ordered W0.5Mo0.5S2, nanosheet; DFT (PBE); electron affinity χ 4.10 eV
Li2TaNbO6 [R3], at 4 GPa; DFT (PBEsol) (remark: doubtful); conduction-band effective mass 1.38 m₀
Cu2ZrP2 [P-3m1]; DFT (PBEsol); formation energy per atom -0.73 eV per atom
ordered Hf0.5Ti0.5O2 [P-4m2]; WC; theoretical lowest direct band-gap energy E_dir 2.416 eV
SbBN2 [P3m1]; DFT (PBE); mean density of states in a window of roughly ±0.2 eV centred on EF 0.227 states/eV per atom; Fermi-surface average of vF 4.628 10⁵ m/s
NaCaLaI6 [P312]; AM05; atomic volume 41.2 A^3/atom
MoTeSe, nanosheet, constrained to the SnTeSe lattice; DFT (PBEsol); mean density of states in a window of roughly ±0.2 eV centred on EF 1.021 states/eV per atom; spin polarisation near the Fermi level 43.89 %; largest atomic spin magnetic moment 1.760 Bohr magnetons
YSi2NbO8 [I-4m2]; DFT (PBEsol); directional harmonic mean hole mass ⟨1/mh*⟩⁻¹ 2.425 m₀